Relaxed structures from a DFT study of an adlayer of Cp on Al-terminated D023-ZrAl3(110)

They can include metastable forms and reference structures, such as a clean host or a free molecule. Learned potentials proposed many of the starting structures, and made any amorphous part.

A slab (Al110C10H10Zr30), relaxed in rev-vdW-DF2 with the first 80 atoms held:
160
Lattice="16.5987 0 0 -7.5872 14.7631 0 0 0 27.5" pbc="T T F"
Al 8.299 0 6
Al 15.389 0.738 6
Al 5.881 1.476 6
Al 12.971 2.215 6
Al 3.462 2.953 6
Al 10.552 3.691 6
Al 1.044 4.429 6
Al 8.134 5.167 6
Al -1.375 5.905 6
Al 5.715 6.643 6
Al -3.794 7.382 6
Al 3.296 8.12 6
Al 10.386 8.858 6
Al 0.878 9.596 6
Al 7.968 10.334 6
Al -1.541 11.072 6
Al 5.549 11.81 6
Al -3.959 12.549 6
Al 3.131 13.287 6
Al -6.378 14.025 6
Al 3.546 0.37 7.417
Zr 10.692 1.2 7.417
Zr 1.07 1.753 7.417
Al 8.216 2.583 7.417
Al -1.292 3.323 7.417
Zr 5.854 4.153 7.417
Zr 12.831 4.705 7.417
Al 3.379 5.535 7.417
Al 10.47 6.275 7.417
Zr 1.017 7.105 7.417
Zr 7.994 7.658 7.417
Al -1.458 8.488 7.417
Al 5.633 9.228 7.417
Zr -3.82 10.058 7.417
Zr 3.157 10.611 7.417
Al 10.303 11.441 7.417
Al 0.796 12.181 7.417
Zr 7.942 13.011 7.417
Zr -1.68 13.563 7.417
Al 5.466 14.393 7.417
Al 8.299 0 8.834
Al 15.389 0.738 8.834
Al 5.881 1.476 8.834
Al 12.971 2.215 8.834
Al 3.462 2.953 8.834
Al 10.552 3.691 8.834
Al 1.044 4.429 8.834
Al 8.134 5.167 8.834
Al -1.375 5.905 8.834
Al 5.715 6.643 8.834
Al -3.794 7.382 8.834
Al 3.296 8.12 8.834
Al 10.386 8.858 8.834
Al 0.878 9.596 8.834
Al 7.968 10.334 8.834
Al -1.541 11.072 8.834
Al 5.549 11.81 8.834
Al -3.959 12.549 8.834
Al 3.131 13.287 8.834
Al -6.378 14.025 8.834
Zr 3.488 0.276 10.25
Al 10.634 1.106 10.25
Al 1.127 1.846 10.25
Zr 8.273 2.676 10.25
Zr -1.349 3.229 10.25
Al 5.797 4.059 10.25
Al 12.889 4.799 10.25
Zr 3.436 5.629 10.25
Zr 10.413 6.182 10.25
Al 0.96 7.012 10.25
Al 8.051 7.752 10.25
Zr -1.401 8.582 10.25
Zr 5.576 9.134 10.25
Al -3.877 9.964 10.25
Al 3.214 10.704 10.25
Zr 10.36 11.534 10.25
Zr 0.738 12.087 10.25
Al 7.885 12.917 10.25
Al -1.623 13.657 10.25
Zr 5.523 14.487 10.25
Al 5.878 1.476 11.579
Al 3.46 2.953 11.58
Al 1.044 4.428 11.581
Al -1.375 5.903 11.579
Al 12.798 7.379 11.584
Al 10.387 8.855 11.585
Al 7.969 10.336 11.579
Al 5.55 11.813 11.579
Al 3.128 13.286 11.584
Al 0.713 14.755 11.584
Al 15.375 0.747 11.722
Al 12.99 2.203 11.725
Al 10.545 3.696 11.701
Al 8.144 5.161 11.699
Al 5.7 6.653 11.72
Al 3.312 8.11 11.72
Al 0.869 9.602 11.697
Al -1.532 11.067 11.703
Al -3.979 12.56 11.724
Al -6.364 14.016 11.722
Zr 5.846 4.144 13.044
Zr 12.842 4.715 13.049
Zr 1.012 7.095 13.044
Zr 7.999 7.666 13.046
Zr -3.833 10.05 13.049
Zr 3.161 10.619 13.047
Zr 7.932 12.997 13.05
Zr -1.678 13.576 13.049
Zr 10.689 1.185 13.05
Zr 1.077 1.765 13.051
Al 10.41 6.174 13.348
Al 0.731 12.081 13.349
Al 3.496 0.297 13.406
Al 8.298 2.718 13.444
Al -1.334 3.247 13.404
Al 3.424 5.612 13.385
Al -1.377 8.625 13.445
Al 5.583 9.145 13.389
Al 10.34 11.514 13.399
Al 5.513 14.462 13.4
Al 8.295 0.011 14.229
Al 5.894 1.479 14.22
Al 3.47 2.959 14.227
Al 1.045 4.439 14.227
Al -1.38 5.92 14.22
Al -3.782 7.386 14.229
Al 10.392 8.853 14.231
Al 7.963 10.322 14.226
Al 5.541 11.801 14.226
Al 3.123 13.29 14.229
Al 15.382 0.742 14.549
Al 12.999 2.193 14.54
Al 5.693 6.651 14.534
Al 3.314 8.107 14.533
Al -3.995 12.562 14.54
Al -6.373 14.02 14.548
Al 10.624 3.67 14.632
Al 8.082 5.221 14.636
Al 0.949 9.571 14.63
Al -1.592 11.128 14.641
C 10.13 4.341 16.723
C 8.857 5.068 16.724
C 0.44 10.319 16.728
C -0.877 10.963 16.724
H 1.379 10.864 16.84
H 11.095 4.828 16.878
H 8.792 6.143 16.909
H -1.004 12.026 16.946
C 9.829 2.992 17.068
C 7.849 4.12 17.074
C 0.23 8.955 17.06
C -1.822 9.946 17.081
H 10.56 2.188 17.161
C 8.44 2.857 17.233
H 6.786 4.339 17.165
H 1.012 8.202 17.162
C -1.154 8.729 17.232
H -2.898 10.096 17.167
H 7.909 1.927 17.427
H -1.618 7.764 17.425

A slab (Al110C10H10Zr30), relaxed in rev-vdW-DF2 with the first 80 atoms held:
160
Lattice="16.5987 0 0 -7.5872 14.7631 0 0 0 27.5" pbc="T T F"
Al 8.299 0 6
Al 15.389 0.738 6
Al 5.881 1.476 6
Al 12.971 2.215 6
Al 3.462 2.953 6
Al 10.552 3.691 6
Al 1.044 4.429 6
Al 8.134 5.167 6
Al -1.375 5.905 6
Al 5.715 6.643 6
Al -3.794 7.382 6
Al 3.296 8.12 6
Al 10.386 8.858 6
Al 0.878 9.596 6
Al 7.968 10.334 6
Al -1.541 11.072 6
Al 5.549 11.81 6
Al -3.959 12.549 6
Al 3.131 13.287 6
Al -6.378 14.025 6
Al 3.546 0.37 7.417
Zr 10.692 1.2 7.417
Zr 1.07 1.753 7.417
Al 8.216 2.583 7.417
Al -1.292 3.323 7.417
Zr 5.854 4.153 7.417
Zr 12.831 4.705 7.417
Al 3.379 5.535 7.417
Al 10.47 6.275 7.417
Zr 1.017 7.105 7.417
Zr 7.994 7.658 7.417
Al -1.458 8.488 7.417
Al 5.633 9.228 7.417
Zr -3.82 10.058 7.417
Zr 3.157 10.611 7.417
Al 10.303 11.441 7.417
Al 0.796 12.181 7.417
Zr 7.942 13.011 7.417
Zr -1.68 13.563 7.417
Al 5.466 14.393 7.417
Al 8.299 0 8.834
Al 15.389 0.738 8.834
Al 5.881 1.476 8.834
Al 12.971 2.215 8.834
Al 3.462 2.953 8.834
Al 10.552 3.691 8.834
Al 1.044 4.429 8.834
Al 8.134 5.167 8.834
Al -1.375 5.905 8.834
Al 5.715 6.643 8.834
Al -3.794 7.382 8.834
Al 3.296 8.12 8.834
Al 10.386 8.858 8.834
Al 0.878 9.596 8.834
Al 7.968 10.334 8.834
Al -1.541 11.072 8.834
Al 5.549 11.81 8.834
Al -3.959 12.549 8.834
Al 3.131 13.287 8.834
Al -6.378 14.025 8.834
Zr 3.488 0.276 10.25
Al 10.634 1.106 10.25
Al 1.127 1.846 10.25
Zr 8.273 2.676 10.25
Zr -1.349 3.229 10.25
Al 5.797 4.059 10.25
Al 12.889 4.799 10.25
Zr 3.436 5.629 10.25
Zr 10.413 6.182 10.25
Al 0.96 7.012 10.25
Al 8.051 7.752 10.25
Zr -1.401 8.582 10.25
Zr 5.576 9.134 10.25
Al -3.877 9.964 10.25
Al 3.214 10.704 10.25
Zr 10.36 11.534 10.25
Zr 0.738 12.087 10.25
Al 7.885 12.917 10.25
Al -1.623 13.657 10.25
Zr 5.523 14.487 10.25
Al 8.299 0 11.579
Al 5.878 1.477 11.585
Al 3.464 2.95 11.585
Al 1.048 4.432 11.581
Al -1.375 5.91 11.581
Al -3.794 7.382 11.582
Al 10.387 8.854 11.581
Al 7.963 10.331 11.581
Al 5.547 11.813 11.585
Al 3.134 13.287 11.585
Al 15.377 0.745 11.7
Al 12.975 2.211 11.698
Al 10.532 3.703 11.722
Al 8.145 5.16 11.721
Al 5.696 6.654 11.726
Al 3.315 8.109 11.726
Al 0.867 9.603 11.721
Al -1.52 11.06 11.722
Al -3.963 12.553 11.698
Al -6.365 14.018 11.7
Zr 10.679 1.196 13.045
Zr 1.073 1.754 13.042
Zr 12.827 4.719 13.044
Zr -3.816 10.044 13.044
Zr 7.939 13.009 13.042
Zr -1.667 13.568 13.045
Zr 5.84 4.139 13.056
Zr 1.011 7.086 13.052
Zr 8 7.677 13.052
Zr 3.171 10.624 13.056
Al 3.486 0.26 13.338
Al 5.526 14.503 13.338
Al 8.255 2.66 13.403
Al -1.385 3.183 13.438
Al 3.416 5.601 13.414
Al 10.42 6.21 13.398
Al -1.408 8.553 13.398
Al 5.595 9.162 13.414
Al 10.397 11.581 13.439
Al 0.757 12.103 13.403
Al 8.299 0 14.223
Al 5.872 1.468 14.235
Al 3.448 2.935 14.233
Al 1.019 4.407 14.223
Al -1.379 5.882 14.225
Al -3.794 7.382 14.226
Al 10.39 8.881 14.225
Al 7.993 10.356 14.223
Al 5.564 11.829 14.233
Al 3.139 13.295 14.235
Al 10.524 3.714 14.537
Al 8.139 5.165 14.543
Al 0.873 9.598 14.543
Al -1.512 11.049 14.537
Al 15.411 0.699 14.623
Al 12.89 2.238 14.633
Al 5.697 6.653 14.553
Al 3.315 8.11 14.553
Al -3.879 12.525 14.633
Al -6.4 14.065 14.623
C 14.546 0.825 16.737
C 13.331 1.642 16.725
C -4.319 13.123 16.725
C -5.534 13.939 16.736
H 2.07 0.259 16.87
H 12.339 1.222 16.907
H -3.327 13.543 16.906
H 6.942 14.506 16.871
C 15.618 1.692 17.089
C 13.73 2.968 17.076
C -4.719 11.797 17.077
C -6.606 13.073 17.089
H 0.061 1.397 17.204
C -1.478 2.999 17.247
H 13.061 3.823 17.16
H -4.049 10.942 17.161
C 10.49 11.765 17.247
H 8.951 13.368 17.204
H -0.879 3.886 17.445
H 9.891 10.878 17.446

A slab (Al110C10H10Zr30), relaxed in rev-vdW-DF2 with the first 80 atoms held:
160
Lattice="16.5987 0 0 -7.5872 14.7631 0 0 0 27.5" pbc="T T F"
Al 8.299 0 6
Al 15.389 0.738 6
Al 5.881 1.476 6
Al 12.971 2.215 6
Al 3.462 2.953 6
Al 10.552 3.691 6
Al 1.044 4.429 6
Al 8.134 5.167 6
Al -1.375 5.905 6
Al 5.715 6.643 6
Al -3.794 7.382 6
Al 3.296 8.12 6
Al 10.386 8.858 6
Al 0.878 9.596 6
Al 7.968 10.334 6
Al -1.541 11.072 6
Al 5.549 11.81 6
Al -3.959 12.549 6
Al 3.131 13.287 6
Al -6.378 14.025 6
Al 3.546 0.37 7.417
Zr 10.692 1.2 7.417
Zr 1.07 1.753 7.417
Al 8.216 2.583 7.417
Al -1.292 3.323 7.417
Zr 5.854 4.153 7.417
Zr 12.831 4.705 7.417
Al 3.379 5.535 7.417
Al 10.47 6.275 7.417
Zr 1.017 7.105 7.417
Zr 7.994 7.658 7.417
Al -1.458 8.488 7.417
Al 5.633 9.228 7.417
Zr -3.82 10.058 7.417
Zr 3.157 10.611 7.417
Al 10.303 11.441 7.417
Al 0.796 12.181 7.417
Zr 7.942 13.011 7.417
Zr -1.68 13.563 7.417
Al 5.466 14.393 7.417
Al 8.299 0 8.834
Al 15.389 0.738 8.834
Al 5.881 1.476 8.834
Al 12.971 2.215 8.834
Al 3.462 2.953 8.834
Al 10.552 3.691 8.834
Al 1.044 4.429 8.834
Al 8.134 5.167 8.834
Al -1.375 5.905 8.834
Al 5.715 6.643 8.834
Al -3.794 7.382 8.834
Al 3.296 8.12 8.834
Al 10.386 8.858 8.834
Al 0.878 9.596 8.834
Al 7.968 10.334 8.834
Al -1.541 11.072 8.834
Al 5.549 11.81 8.834
Al -3.959 12.549 8.834
Al 3.131 13.287 8.834
Al -6.378 14.025 8.834
Zr 3.488 0.276 10.25
Al 10.634 1.106 10.25
Al 1.127 1.846 10.25
Zr 8.273 2.676 10.25
Zr -1.349 3.229 10.25
Al 5.797 4.059 10.25
Al 12.889 4.799 10.25
Zr 3.436 5.629 10.25
Zr 10.413 6.182 10.25
Al 0.96 7.012 10.25
Al 8.051 7.752 10.25
Zr -1.401 8.582 10.25
Zr 5.576 9.134 10.25
Al -3.877 9.964 10.25
Al 3.214 10.704 10.25
Zr 10.36 11.534 10.25
Zr 0.738 12.087 10.25
Al 7.885 12.917 10.25
Al -1.623 13.657 10.25
Zr 5.523 14.487 10.25
Al 5.873 1.473 11.585
Al 3.463 2.951 11.584
Al 1.045 4.431 11.579
Al -1.374 5.907 11.58
Al 12.802 7.38 11.585
Al 10.388 8.851 11.584
Al 7.965 10.333 11.579
Al 5.548 11.811 11.581
Al 3.132 13.285 11.58
Al 0.713 14.761 11.58
Al 15.374 0.747 11.719
Al 12.986 2.205 11.72
Al 10.542 3.698 11.7
Al 8.141 5.163 11.7
Al 5.696 6.655 11.724
Al 3.311 8.111 11.722
Al 0.863 9.605 11.722
Al -1.522 11.061 11.724
Al -3.968 12.554 11.704
Al -6.368 14.021 11.697
Zr 10.688 1.189 13.044
Zr 1.075 1.761 13.046
Zr 12.835 4.713 13.046
Zr 1.01 7.091 13.05
Zr 7.998 7.672 13.049
Zr -3.821 10.042 13.05
Zr 7.935 13.001 13.045
Zr -1.67 13.571 13.049
Zr 5.843 4.143 13.051
Zr 3.164 10.622 13.051
Al 3.486 0.267 13.35
Al 10.407 6.176 13.348
Al 8.299 2.718 13.446
Al -1.342 3.241 13.389
Al 3.418 5.609 13.401
Al -1.41 8.554 13.399
Al 5.585 9.157 13.402
Al 10.388 11.576 13.447
Al 0.753 12.103 13.406
Al 5.513 14.469 13.385
Al 8.296 0.013 14.22
Al 5.893 1.477 14.23
Al 3.469 2.947 14.229
Al 1.039 4.417 14.226
Al -1.383 5.895 14.227
Al 12.798 7.384 14.231
Al 10.385 8.871 14.228
Al 7.983 10.337 14.22
Al 5.558 11.817 14.228
Al 3.132 13.297 14.227
Al 15.37 0.75 14.531
Al 12.987 2.197 14.534
Al 5.684 6.661 14.539
Al 3.303 8.115 14.549
Al 0.872 9.598 14.548
Al -1.513 11.046 14.54
Al 10.623 3.67 14.64
Al 8.081 5.222 14.63
Al -3.888 12.528 14.643
Al -6.432 14.08 14.63
C 10.141 4.252 16.726
C 8.953 5.111 16.724
C -4.362 13.071 16.727
C -5.505 13.986 16.727
H 2.172 0.306 16.821
H 8.994 6.194 16.848
H 11.141 4.638 16.934
H -3.348 13.41 16.958
C 9.689 2.941 17.081
C 7.848 4.284 17.063
C -4.88 11.782 17.086
C -6.651 13.217 17.056
H 10.327 2.063 17.171
C 8.299 2.959 17.235
H 6.815 4.619 17.161
H -4.286 10.873 17.174
C 10.334 11.868 17.233
H 8.935 13.605 17.16
H 7.667 2.094 17.43
H 9.658 11.038 17.427

A slab (Al110C25H25Zr30), relaxed in rev-vdW-DF2 with the first 80 atoms held:
190
Lattice="16.5987 0 0 -7.5872 14.7631 0 0 0 27.5" pbc="T T F"
Al 8.299 0 6
Al 15.389 0.738 6
Al 5.881 1.476 6
Al 12.971 2.215 6
Al 3.462 2.953 6
Al 10.552 3.691 6
Al 1.044 4.429 6
Al 8.134 5.167 6
Al -1.375 5.905 6
Al 5.715 6.643 6
Al -3.794 7.382 6
Al 3.296 8.12 6
Al 10.386 8.858 6
Al 0.878 9.596 6
Al 7.968 10.334 6
Al -1.541 11.072 6
Al 5.549 11.81 6
Al -3.959 12.549 6
Al 3.131 13.287 6
Al -6.378 14.025 6
Al 3.546 0.37 7.417
Zr 10.692 1.2 7.417
Zr 1.07 1.753 7.417
Al 8.216 2.583 7.417
Al -1.292 3.323 7.417
Zr 5.854 4.153 7.417
Zr 12.831 4.705 7.417
Al 3.379 5.535 7.417
Al 10.47 6.275 7.417
Zr 1.017 7.105 7.417
Zr 7.994 7.658 7.417
Al -1.458 8.488 7.417
Al 5.633 9.228 7.417
Zr -3.82 10.058 7.417
Zr 3.157 10.611 7.417
Al 10.303 11.441 7.417
Al 0.796 12.181 7.417
Zr 7.942 13.011 7.417
Zr -1.68 13.563 7.417
Al 5.466 14.393 7.417
Al 8.299 0 8.834
Al 15.389 0.738 8.834
Al 5.881 1.476 8.834
Al 12.971 2.215 8.834
Al 3.462 2.953 8.834
Al 10.552 3.691 8.834
Al 1.044 4.429 8.834
Al 8.134 5.167 8.834
Al -1.375 5.905 8.834
Al 5.715 6.643 8.834
Al -3.794 7.382 8.834
Al 3.296 8.12 8.834
Al 10.386 8.858 8.834
Al 0.878 9.596 8.834
Al 7.968 10.334 8.834
Al -1.541 11.072 8.834
Al 5.549 11.81 8.834
Al -3.959 12.549 8.834
Al 3.131 13.287 8.834
Al -6.378 14.025 8.834
Zr 3.488 0.276 10.25
Al 10.634 1.106 10.25
Al 1.127 1.846 10.25
Zr 8.273 2.676 10.25
Zr -1.349 3.229 10.25
Al 5.797 4.059 10.25
Al 12.889 4.799 10.25
Zr 3.436 5.629 10.25
Zr 10.413 6.182 10.25
Al 0.96 7.012 10.25
Al 8.051 7.752 10.25
Zr -1.401 8.582 10.25
Zr 5.576 9.134 10.25
Al -3.877 9.964 10.25
Al 3.214 10.704 10.25
Zr 10.36 11.534 10.25
Zr 0.738 12.087 10.25
Al 7.885 12.917 10.25
Al -1.623 13.657 10.25
Zr 5.523 14.487 10.25
Al 5.88 1.478 11.578
Al 3.462 2.955 11.577
Al 1.039 4.427 11.583
Al -1.371 5.898 11.584
Al 12.798 7.38 11.582
Al 10.384 8.861 11.588
Al 7.967 10.334 11.586
Al 5.551 11.803 11.582
Al 3.127 13.285 11.584
Al 0.715 14.757 11.584
Al 15.381 0.743 11.699
Al 12.98 2.209 11.699
Al 10.546 3.695 11.703
Al 8.143 5.162 11.704
Al 5.707 6.649 11.698
Al 3.305 8.114 11.697
Al 0.869 9.602 11.704
Al -1.535 11.067 11.703
Al -3.969 12.553 11.7
Al -6.37 14.018 11.698
Zr 10.686 1.189 13.041
Zr 1.075 1.764 13.041
Zr 5.849 4.14 13.038
Zr 12.839 4.711 13.043
Zr 1.01 7.095 13.039
Zr 7.997 7.665 13.044
Zr -3.829 10.052 13.047
Zr 3.163 10.617 13.044
Zr 7.938 12.998 13.046
Zr -1.672 13.571 13.038
Al -1.347 3.23 13.337
Al 5.573 9.131 13.342
Al 3.474 0.25 13.415
Al 3.451 5.649 13.408
Al 10.402 6.16 13.373
Al 10.362 11.536 13.351
Al 0.729 12.069 13.37
Al 5.54 14.512 13.424
Al 8.296 2.714 13.458
Al -1.378 8.623 13.461
Al 8.295 0.005 14.223
Al 5.884 1.478 14.214
Al 3.467 2.951 14.214
Al 1.051 4.432 14.224
Al -1.373 5.917 14.226
Al -3.787 7.38 14.221
Al 10.386 8.849 14.233
Al 7.966 10.332 14.232
Al 5.545 11.816 14.224
Al 3.131 13.287 14.225
Al 15.439 0.725 14.598
Al 12.953 2.243 14.602
Al 10.605 3.667 14.634
Al 8.095 5.207 14.637
Al 5.751 6.633 14.596
Al 3.269 8.143 14.596
Al 0.931 9.578 14.638
Al -1.579 11.116 14.632
Al -3.936 12.527 14.607
Al -6.423 14.043 14.599
C 14.951 1.461 16.725
C 13.63 2.088 16.721
H 10.385 6.021 16.691
C 5.265 7.207 16.724
C 4.021 7.98 16.725
H 0.545 12.004 16.704
C -4.539 12.742 16.729
C -5.891 13.302 16.744
H -0.721 2.028 16.824
C 9.8 5.107 16.785
C 0.02 11.053 16.789
H 9.806 12.694 16.838
H 13.504 3.153 16.929
C 10.322 3.788 16.889
C 8.38 5.029 16.872
H 6.24 7.667 16.903
H 4 9.058 16.896
C 0.632 9.765 16.861
C -1.386 10.878 16.895
C 4.909 5.865 17.046
C 2.976 7.067 17.047
H -4.357 11.693 16.979
C -5.768 14.679 17.049
C 14.759 0.094 17.058
C 12.696 1.062 17.073
C 9.209 2.904 17.136
C 8.045 3.647 17.129
H 11.365 3.571 17.115
H 5.6 5.029 17.13
H 7.753 5.889 17.107
H 1.921 7.316 17.137
C -0.423 8.81 17.114
C -1.632 9.477 17.126
H 1.686 9.626 17.104
H -2.081 11.685 17.118
C -3.656 13.825 17.056
H -2.57 13.764 17.119
C 3.189 0.233 17.198
H 0.996 0.617 17.171
H 11.618 1.19 17.157
H 9.274 1.822 17.242
H 7.037 3.249 17.231
C 3.517 5.78 17.192
H -0.292 7.733 17.208
H -2.616 9.023 17.23
H 7.956 14.111 17.171
C 5.792 14.616 17.224
H 3.594 1.229 17.368
H 2.949 4.867 17.363
H 5.337 13.645 17.412

A slab (Al110C25H25Zr30), relaxed in rev-vdW-DF2 with the first 80 atoms held:
190
Lattice="16.5987 0 0 -7.5872 14.7631 0 0 0 27.5" pbc="T T F"
Al 8.299 0 6
Al 15.389 0.738 6
Al 5.881 1.476 6
Al 12.971 2.215 6
Al 3.462 2.953 6
Al 10.552 3.691 6
Al 1.044 4.429 6
Al 8.134 5.167 6
Al -1.375 5.905 6
Al 5.715 6.643 6
Al -3.794 7.382 6
Al 3.296 8.12 6
Al 10.386 8.858 6
Al 0.878 9.596 6
Al 7.968 10.334 6
Al -1.541 11.072 6
Al 5.549 11.81 6
Al -3.959 12.549 6
Al 3.131 13.287 6
Al -6.378 14.025 6
Al 3.546 0.37 7.417
Zr 10.692 1.2 7.417
Zr 1.07 1.753 7.417
Al 8.216 2.583 7.417
Al -1.292 3.323 7.417
Zr 5.854 4.153 7.417
Zr 12.831 4.705 7.417
Al 3.379 5.535 7.417
Al 10.47 6.275 7.417
Zr 1.017 7.105 7.417
Zr 7.994 7.658 7.417
Al -1.458 8.488 7.417
Al 5.633 9.228 7.417
Zr -3.82 10.058 7.417
Zr 3.157 10.611 7.417
Al 10.303 11.441 7.417
Al 0.796 12.181 7.417
Zr 7.942 13.011 7.417
Zr -1.68 13.563 7.417
Al 5.466 14.393 7.417
Al 8.299 0 8.834
Al 15.389 0.738 8.834
Al 5.881 1.476 8.834
Al 12.971 2.215 8.834
Al 3.462 2.953 8.834
Al 10.552 3.691 8.834
Al 1.044 4.429 8.834
Al 8.134 5.167 8.834
Al -1.375 5.905 8.834
Al 5.715 6.643 8.834
Al -3.794 7.382 8.834
Al 3.296 8.12 8.834
Al 10.386 8.858 8.834
Al 0.878 9.596 8.834
Al 7.968 10.334 8.834
Al -1.541 11.072 8.834
Al 5.549 11.81 8.834
Al -3.959 12.549 8.834
Al 3.131 13.287 8.834
Al -6.378 14.025 8.834
Zr 3.488 0.276 10.25
Al 10.634 1.106 10.25
Al 1.127 1.846 10.25
Zr 8.273 2.676 10.25
Zr -1.349 3.229 10.25
Al 5.797 4.059 10.25
Al 12.889 4.799 10.25
Zr 3.436 5.629 10.25
Zr 10.413 6.182 10.25
Al 0.96 7.012 10.25
Al 8.051 7.752 10.25
Zr -1.401 8.582 10.25
Zr 5.576 9.134 10.25
Al -3.877 9.964 10.25
Al 3.214 10.704 10.25
Zr 10.36 11.534 10.25
Zr 0.738 12.087 10.25
Al 7.885 12.917 10.25
Al -1.623 13.657 10.25
Zr 5.523 14.487 10.25
Al 8.299 0.005 11.583
Al 5.889 1.476 11.584
Al 3.46 2.959 11.582
Al 1.04 4.43 11.588
Al -1.375 5.906 11.586
Al -3.787 7.383 11.582
Al 10.387 8.862 11.584
Al 7.975 10.335 11.584
Al 5.547 11.811 11.578
Al 3.129 13.286 11.577
Al 15.38 0.745 11.7
Al 12.98 2.21 11.698
Al 10.544 3.696 11.699
Al 8.143 5.161 11.699
Al 5.709 6.647 11.703
Al 3.305 8.113 11.704
Al 0.869 9.601 11.697
Al -1.532 11.067 11.698
Al -3.968 12.553 11.704
Al -6.371 14.022 11.703
Zr 10.683 1.189 13.04
Zr 1.07 1.764 13.047
Zr 5.853 4.143 13.043
Zr 12.841 4.714 13.047
Zr 1.013 7.1 13.044
Zr 8.002 7.668 13.041
Zr -3.822 10.05 13.044
Zr 3.166 10.622 13.038
Zr 7.939 12.999 13.037
Zr -1.675 13.575 13.039
Al 8.273 2.674 13.338
Al -1.4 8.586 13.343
Al -1.351 3.225 13.355
Al 3.45 5.647 13.372
Al 10.398 6.155 13.423
Al 10.372 11.55 13.369
Al 0.726 12.065 13.407
Al 5.539 14.51 13.411
Al 3.461 0.237 13.46
Al 5.552 9.096 13.459
Al 5.872 1.469 14.226
Al 3.467 2.947 14.222
Al 1.05 4.433 14.233
Al -1.374 5.908 14.231
Al 12.799 7.383 14.224
Al 10.387 8.857 14.224
Al 7.961 10.336 14.223
Al 5.55 11.806 14.214
Al 3.134 13.283 14.212
Al 0.713 14.755 14.225
Al 15.419 0.726 14.609
Al 12.932 2.241 14.597
Al 10.587 3.652 14.598
Al 8.101 5.17 14.602
Al 5.761 6.606 14.633
Al 3.243 8.135 14.639
Al 0.905 9.571 14.593
Al -1.575 11.084 14.599
Al -3.919 12.512 14.636
Al -6.435 14.039 14.632
C 14.953 1.127 16.732
C 9.723 3.756 16.726
C 8.559 4.642 16.721
H 3.594 5.705 16.688
C 0.148 9.743 16.727
C -1.09 10.526 16.725
H 10.405 11.704 16.699
C 13.854 2.091 16.75
H 9.643 2.673 16.83
H 13.997 3.169 16.841
C 4.128 6.649 16.784
C -5.614 12.622 16.788
H 7.555 4.265 16.93
C 5.536 6.806 16.896
C 3.531 7.942 16.865
H 0.162 8.664 16.893
H -2.066 10.074 16.917
C -4.195 12.71 16.875
C -6.143 13.939 16.881
H -0.627 1.424 16.998
C 12.67 1.371 17.038
C 1.201 10.647 17.043
C -0.722 11.866 17.048
C 6.781 14.616 17.046
C 2.551 0.069 17.122
C 10.848 4.555 17.058
C 9.042 5.943 17.071
H 6.217 5.986 17.118
H 2.477 8.092 17.103
C 5.797 8.204 17.141
C 4.595 8.884 17.128
H 2.254 10.389 17.131
H -3.56 11.856 17.112
H -1.406 12.708 17.132
H 7.317 13.668 17.102
C -3.868 14.096 17.122
H -7.185 14.156 17.11
C 12.991 -0.001 17.18
H 2.472 1.15 17.224
H 11.677 1.797 17.161
H 11.872 4.2 17.168
C 10.43 5.892 17.222
H 8.434 6.842 17.154
H 4.476 9.962 17.229
C 0.67 11.939 17.189
H -2.862 14.499 17.224
H 6.783 8.652 17.252
H 4.687 13.958 17.339
H 11.084 6.742 17.408
H 1.246 12.848 17.358
